Computed values

ZrCo4P2(001) surface (P4_2/mnm), d_slab = 8.7 Å
functional: r²SCAN
remark: doubtful
surface energy: 2.31 J m⁻²